We ran DD-r2SCANH on MgBe$_{3}$Se$_{4}$ (P-43m, No. 215) and found that its calculated direct band gap is 4.140 eV.
When RuSe$_{2}$ (P4$_{2}$/mnm, No. 136) is calculated with PBEsol+DMFT, the maximum dynamically screened moment of a d shell in the paramagnetic state is 0.105 μB, the maximum short-time (τ = 0) d-shell moment is 1.467 μB and the effective mass enhancement is 1.108.
We ran PBEsol on Tl$_{5}$Sn$_{3}$ (P4/mmm, No. 123) and found that its average volume per atom is 28 A^3/atom.
We ran PBEsol on scheelite-type BaWO$_{4}$ (-1% isotropic strain within the (100) plane) and found that its calculated bandgap is 4.6 eV.